Simulation summary

With PET-MAD-S 1.6 (machine-learned potential), we obtain for the point defect $\mathrm{Ti_{Hf}}$ (site 1 of 2) in Hf$_4$TaSe$_{10}$ [No. 2] (1-in-8 replacement) (remark: doubtful: it includes the strain energy of another functional's geometry) an energy of substitution of 0.76 eV.
Calculations on a (11$\bar{2}$0)-oriented ZrAuGa surface [No. 186] (t$_{film}$ = 6.5 Å) with PET-OMat-S (machine-learned potential) yield a surface energy per unit area of 1.54 J/m2.
Calculations on the neutral point defect $\mathrm{Pd_{Rh}}$ (next to 3 In, 1 Pd, 3 Rh and 4 Y) in Y$_2$Rh$_3$PdIn$_2$ [No. 156] (32-atom supercell) with PBEsol yield a density of states N(E) averaged over approximately E$_F$ ± 0.4 eV of 0.604 states/eV per atom.
With HSE06, we obtain for a neutral Ge-on-Te antisite in a sheet of GeTe (36-atom cell) a calculated largest E$_g$ near the Fermi energy of 0.573 eV and a calculated HOMO-LUMO gap of 0.132 eV.
With PBEsol, we obtain for YScIr [No. 189] a lowest optical phonon frequency at Γ (imaginary shown as negative) of 55.07 cm⁻¹.
With LDA, we obtain for TiNbAl$_6$ [No. 123] a density of states N(E) averaged over approximately E$_F$ ± 0.4 eV of 0.588 states/eV per atom.
With BLYP, we obtain for an isolated sheet of Bi$_2$Se$_2$Te (remark: doubtful) a VBM depth below vacuum of 5.12 eV.
With r2SCAN+D4+SOC, we obtain for a (110)-oriented MgLaCuZn surface [No. 216] (t$_{film}$ = 9.7 Å) a density of states N(E) averaged over approximately E$_F$ ± 0.2 eV of 0.557 states/eV per atom.
With TM, we obtain for a neutral Al-on-Cr antisite (site 2 of 2) in ScCr2AlS6 [R3] (30-atom cell) a total spin magnetic moment of the cell of 15.01 μB and a maximum local spin moment of 2.897 μB.
With HISS, we obtain for Y$_3$CuZn$_2$ [No. 123] a calculated E$_{gap}$ of 0.00 eV.
With r2SCAN+D3(BJ), we obtain for a (110)-oriented NaCaP surface [No. 216] (t$_{film}$ = 14.2 Å) a surface energy per unit area of 0.80 J/m2.
With r2SCAN, we obtain for Tl substituting for Al in Ta3Al2C [P4132] (1 in 16) a lattice constant a of 7.075 Å, a ⟨d⟩ from the doped site to its 12 NNs of 2.924 Å and a per-atom volume change ΔV/V$_0$ of 0.714 %.
With optB86b-vdW, we obtain for the (101) surface of MnGe2 [I4/mcm] (13.2 Å film) (remark: doubtful) an electron work function of 4.64 eV.
With HSE06+D3(BJ), we obtain for VSn$_2$PtS$_8$ [No. 8] a net spin moment of 0.08 μ_B/atom.
With r2SCAN, we obtain for the point defect $\mathrm{Se_{P}}$ (next to 2 Cu and 2 Si) in CuSi$_2$P$_3$ [No. 8] (1-in-15 replacement) a calculated HOMO-LUMO gap of 0.000 eV.
With PBEsol+DMFT, we obtain for Ca$_2$IrRhAl [No. 44] a maximum long-time d-shell magnetic moment in the paramagnetic phase of 0.029 μB, a largest instantaneous d-electron local moment of 1.035 μB and a quasiparticle mass renormalisation of 1.028.